Co3Fe4 in I4/mmm | GGA-PBEsol | mean density of states in a window of roughly ±0.4 eV centred on E_F 0.791 states/eV per atom | spin polarization near the Fermi level -53.29 % | maximum local spin moment 2.743 Bohr magnetons
Au2Pd6Zr in C2/m | r²SCAN | mean density of states in a window of roughly ±0.4 eV centred on E_F 0.494 states/eV per atom
GaMgPd4Y6 in I4/mmm | r²SCAN | mean density of states in a window of roughly ±0.4 eV centred on E_F 0.617 states/eV per atom | mixing enthalpy with respect to P4/mmm Y3Pd2Mg and P4/mmm Y3Pd2Ga 1.64 meV atom⁻¹
YZr2N3 in I4/mmm, O substituting for N (next to 1 Y and 5 Zr), 1 in 15 | r²SCAN+rVV10 | mean density of states in a window of roughly ±0.4 eV centred on E_F 0.255 states/eV per atom
Ag4MgY3 in P4/mmm | HSE | mean density of states in a window of roughly ±0.4 eV centred on E_F 0.593 states/eV per atom
AlCuScZn in F-43m, manganese substitutional on scandium (Mn_Sc), 1 in every 8 substituted | r²SCAN | mean density of states in a window of roughly ±0.4 eV centred on E_F 0.278 states/eV per atom | spin polarization near the Fermi level 1.78 % | total magnetic moment per cell 4.551 Bohr magnetons | maximum local spin moment 3.881 Bohr magnetons
Ge2Mg2Rh3 in R-3m, neutral germanium-site vacancy (V_Ge), 28-atom host supercell | HSE | mean density of states in a window of roughly ±0.4 eV centred on E_F 0.349 states/eV per atom
hexagonal CW in P-6m2, silicon substitutional on carbon (Si_C), Si doping level: 25% | HSE12 | mean density of states in a window of roughly ±0.4 eV centred on E_F 0.152 states/eV per atom
As6P9S3Sc16Zr2 in P1, well-separated dopants | r²SCAN | mean density of states in a window of roughly ±0.4 eV centred on E_F 0.266 states/eV per atom
Al8La3Sr in P3m1 | r²SCAN | mean density of states in a window of roughly ±0.4 eV centred on E_F 0.569 states/eV per atom
BiIn2Pt9 in P4/mmm | r²SCAN | mean density of states in a window of roughly ±0.4 eV centred on E_F 0.478 states/eV per atom
CaCuNiSi2 in I-4m2, neutral nitrogen interstitial defect (N_i), 25-atom host supercell | HISS | mean density of states in a window of roughly ±0.4 eV centred on E_F 0.287 states/eV per atom